Calculated properties

GGA-PBEsol gives LiSbTe2 [No. 164] an average volume per atom of 27 Å³/atom.

PBE+D3(BJ) gives Hf3ZrSSe7 [Cm] a computed E_g of 0.3 eV.

r²SCAN predicts that C2NiY [No. 38] has an average volume per atom of 12 Å³/atom.

LDA predicts that an ultrathin sheet of MoS6W2 [No. 8] (3L) has a computed min. direct gap of 1.429 eV.